DFT results

- Sc4Bi3Te (Cmmm): r2SCAN+rVV10 high-frequency edge of the phonon DOS 227 1/cm, average phonon frequency 132 1/cm, Debye temperature θD from the average phonon frequency 253 K, maximum phonon gap 29 1/cm, vibrational zero-point energy 24.5 meV/atom, constant-volume specific heat (Cv, 298 K) 0.205 J g⁻¹ K⁻¹
- calcite-type vanadium(III) borate: r2SCAN+U high-frequency edge of the phonon DOS 1346 1/cm, highest zone-center longitudinal optical phonon frequency 1346 1/cm, average phonon frequency 557 1/cm, Debye temperature θD from the average phonon frequency 1068 K, maximum phonon gap 260 1/cm, vibrational zero-point energy 103.6 meV/atom
- chalcopyrite zinc tin diarsenide (I-42d): r2SCAN+rVV10 high-frequency edge of the phonon DOS 253 1/cm, highest zone-center longitudinal optical phonon frequency 253 1/cm, average phonon frequency 159 1/cm, Debye temperature θD from the average phonon frequency 305 K, maximum phonon gap 0 1/cm, vibrational zero-point energy 29.6 meV/atom [experiment: Debye temperature 271 K (chalcopyrite, calorimetric, 0 K value, low-temperature specific heat)]
- sodium aluminum double tungstate (C2/c): DFT (r2SCAN) high-frequency edge of the phonon DOS 1035 1/cm, highest zone-center longitudinal optical phonon frequency 1035 1/cm, average phonon frequency 400 1/cm, Debye temperature θD from the average phonon frequency 767 K, maximum phonon gap 227 1/cm, vibrational zero-point energy 74.4 meV/atom
- SrRuN3 (P2/m): DFT (r2SCAN) high-frequency edge of the phonon DOS 1644 1/cm, average phonon frequency 389 1/cm, Debye temperature θD from the average phonon frequency 746 K, maximum phonon gap 657 1/cm, vibrational zero-point energy 72.3 meV/atom, constant-volume specific heat (Cv, 298 K) 0.410 J g⁻¹ K⁻¹
- Sr(NO3)2 (Pa-3): DFT (r2SCAN) high-frequency edge of the phonon DOS 1480 1/cm, highest zone-center longitudinal optical phonon frequency 1480 1/cm, average phonon frequency 543 1/cm, Debye temperature θD from the average phonon frequency 1041 K, maximum phonon gap 516 1/cm, vibrational zero-point energy 101.0 meV/atom [experiment: Debye temperature 211 K (from elastic constants, NO3 counted as one unit)]
- Ti2ZnN (P63/mmc): DFT (r2SCAN) high-frequency edge of the phonon DOS 624 1/cm, average phonon frequency 306 1/cm, Debye temperature θD from the average phonon frequency 587 K, maximum phonon gap 162 1/cm, vibrational zero-point energy 56.9 meV/atom, constant-volume specific heat (Cv, 298 K) 0.463 J g⁻¹ K⁻¹
- LiInMo2O8 (C2/c): DFT (r2SCAN) high-frequency edge of the phonon DOS 999 1/cm, average phonon frequency 388 1/cm, Debye temperature θD from the average phonon frequency 745 K, maximum phonon gap 55 1/cm, vibrational zero-point energy 72.2 meV/atom, constant-volume specific heat (Cv, 298 K) 0.501 J g⁻¹ K⁻¹
- Cu2CdGeTeS3 (Cm): DFT (r2SCAN) high-frequency edge of the phonon DOS 365 1/cm, highest zone-center longitudinal optical phonon frequency 365 1/cm, average phonon frequency 175 1/cm, Debye temperature θD from the average phonon frequency 336 K, maximum phonon gap 44 1/cm, vibrational zero-point energy 32.6 meV/atom
- CaNiGe2 (Cmcm): DFT (r2SCAN) high-frequency edge of the phonon DOS 276 1/cm, average phonon frequency 166 1/cm, Debye temperature θD from the average phonon frequency 319 K, maximum phonon gap 0 1/cm, vibrational zero-point energy 30.9 meV/atom, constant-volume specific heat (Cv, 298 K) 0.385 J g⁻¹ K⁻¹
- Zn2As2O7 (C2/c): DFT (r2SCAN) high-frequency edge of the phonon DOS 964 1/cm, highest zone-center longitudinal optical phonon frequency 964 1/cm, average phonon frequency 387 1/cm, Debye temperature θD from the average phonon frequency 742 K, maximum phonon gap 243 1/cm, vibrational zero-point energy 71.9 meV/atom
- Ba2HfSe2S2 (I4/mmm): r2SCAN+rVV10 high-frequency edge of the phonon DOS 460 1/cm, highest zone-center longitudinal optical phonon frequency 413 1/cm, average phonon frequency 137 1/cm, Debye temperature θD from the average phonon frequency 264 K, maximum phonon gap 121 1/cm, vibrational zero-point energy 25.6 meV/atom